DFT results

Q: What does DFT (r2SCAN) give for orthorhombic Sc4As3S (No. 65)?
A: The shear modulus is 66 GPa and the Young's modulus is 160 GPa.

Q: What does DFT (r2SCAN) give for cubic NbMnFeCo (No. 216)?
A: The shear modulus is 81 GPa and the Young's modulus is 212 GPa.

Task: estimate the r²SCAN+rVV10 result for SrBi2Se4 (R-3m).
Answer: shear modulus 22 GPa and Young's modulus 54 GPa

Task: estimate the r²SCAN+rVV10 result for orthorhombic CdZnInOF5 (No. 33).
Answer: shear modulus 24 GPa and Young's modulus 63 GPa

Task: estimate the r²SCAN+D4 result for trigonal GeSi2As (No. 164).
Answer: shear modulus 35 GPa and Young's modulus 84 GPa

Q: What does DFT (r2SCAN) give for trigonal MgZnS2 (No. 156)?
A: The shear modulus is 26 GPa and the Young's modulus is 69 GPa.

Q: What does DFT (r2SCAN) give for YPdGa6 (P4/mmm)?
A: The shear modulus is 19 GPa and the Young's modulus is 53 GPa.

Task: estimate the r²SCAN+rVV10 result for cubic LiMgAgSi (No. 216).
Answer: shear modulus 30 GPa and Young's modulus 78 GPa

Task: estimate the DFT (PBEsol) result for half-Heusler MgAuSn.
Answer: shear modulus 31 GPa and Young's modulus 81 GPa

Task: estimate the DFT (r2SCAN) result for cubic Ni3ZnN (No. 221).
Answer: shear modulus 76 GPa and Young's modulus 204 GPa

Q: What does DFT (r2SCAN) give for Y3InC2 (Cmcm)?
A: The shear modulus is 24 GPa and the Young's modulus is 64 GPa.

Q: What does r²SCAN+U give for rhombohedral CoAl3O6 (No. 146)?
A: The shear modulus is 165 GPa and the Young's modulus is 408 GPa.

Q: What does DFT (r2SCAN) give for Mg2ThSiN4 (P3121)?
A: The shear modulus is 74 GPa and the Young's modulus is 188 GPa.

Q: What does DFT (r2SCAN) give for AuCu3-type ScIn3 (Pm-3m)?
A: The shear modulus is 24 GPa and the Young's modulus is 65 GPa.

Task: estimate the r²SCAN+rVV10 result for BiTeI (F-43m).
Answer: shear modulus 8 GPa and Young's modulus 21 GPa

Q: What does r²SCAN+U give for MnWO4 (P2/c)?
A: The shear modulus is 55 GPa and the Young's modulus is 145 GPa.

Q: What does DFT (r2SCAN) give for monoclinic HgBe3Br8 (No. 9)?
A: The shear modulus is 1 GPa and the Young's modulus is 2 GPa.

Q: What does DFT (r2SCAN) give for Dy2Ni3P3O (P4/nmm)?
A: The shear modulus is 65 GPa and the Young's modulus is 167 GPa.

Q: What does DFT (r2SCAN) give for trigonal Zn2CoMn9N12 (No. 164)?
A: The shear modulus is 129 GPa and the Young's modulus is 325 GPa.

Q: What does DFT (r2SCAN) give for monoclinic K2InGaS4 (No. 15)?
A: The shear modulus is 15 GPa and the Young's modulus is 37 GPa.

Task: estimate the DFT (r2SCAN) result for monoclinic RbBaYSe3 (No. 12).
Answer: shear modulus 24 GPa and Young's modulus 59 GPa

Q: What does DFT (r2SCAN) give for monoclinic BaS7 (No. 5)?
A: The shear modulus is 7 GPa and the Young's modulus is 17 GPa.

Q: What does DFT (r2SCAN) give for orthorhombic AgUS3 (No. 62)?
A: The shear modulus is 21 GPa and the Young's modulus is 56 GPa.

Task: estimate the DFT (r2SCAN) result for ThOs2P2 (P3221).
Answer: shear modulus 72 GPa and Young's modulus 193 GPa